{"compound": "Co2Ni2GeSi3", "space_group": "Pm", "system": "biaxially strained by -0.5% in the (001) plane", "method": "optB86b-vdW", "DOS within ~0.2 eV of E_F [states/eV per atom]": 0.370, "strain energy per atom [meV per atom]": 0.609, "average in-plane stress (σ_xx + σ_yy)/2 (tensile > 0) [GPa]": -1.531}
{"compound": "NaTiSSe", "space_group": "Pmm2", "system": "biaxially strained by +1% in the (001) plane", "method": "DFT (LDA)", "DOS within ~0.2 eV of E_F [states/eV per atom]": 0.796, "spin polarisation of the electronic states near the Fermi level [%]": 50.72, "highest spin moment of any atom [μ_B]": 0.669, "strain energy per atom [meV per atom]": 0.369, "average in-plane stress (σ_xx + σ_yy)/2 (tensile > 0) [GPa]": 0.376}